compound & space group & system & functional & remark & result \\
\hline
CuCo$_{2}$NbTi & Ama2 & - & LDA & doubtful: it includes the strain energy of another functional's geometry & energy relative to the Pmc21 order -2.991 meV/atom \\
ZnHg$_{2}$MgSe$_{4}$ & Aem2 & - & MACE-MPA-0 (machine-learned potential) & - & shear modulus (Hill average) 15.84 GPa; Young's modulus (Hill average) 42.38 GPa; highest zone-centre vibration of the computed cell 265.2 cm⁻¹; energy relative to the I-42m order -0.936 meV/atom; Poisson's ratio (Hill average) 0.338; longitudinal speed of sound in a polycrystal 3.289 km/s \\
C6H4F8N2O6 & P-1 & +1.6% biaxial strain in the (100) plane, other dimensions held & rVV10 & - & energy relative to the unstrained cell 0.647 meV/atom; mean in-plane stress, positive in tension 0.542 GPa \\
AuLaCaSSe$_{2}$ & Cmcm & at 8 GPa & HSE06 & - & calculated smallest direct gap 1.978 eV \\
Hg$_{2}$Pb$_{2}$SeTe$_{3}$ & P-4m2 & - & WC & doubtful: it includes the strain energy of another functional's geometry & formation energy -0.10 eV/atom \\
palmierite-type V$_{2}$Sr$_{3}$O$_{8}$ & - & - & PBEsol & - & elastic constant C33 215.5 GPa; elastic constant C44 32.12 GPa; Poisson's ratio (Hill average) 0.320; longitudinal speed of sound in a polycrystal 5.529 km/s; transverse speed of sound in a polycrystal 2.842 km/s; elastic Debye temperature 394.4 K \\
Mg2Co2Ga3 & C2/m & - & r²SCAN & - & volume 15.1 Å³/atom \\
Ni$_{3}$FeMn$_{4}$ & Pmmm & - & r²SCAN & - & density of states within about 0.2 eV of the Fermi level 0.409 states/eV per atom; spin polarisation near the Fermi level 39.53 %; largest spin moment on one atom 3.702 μB \\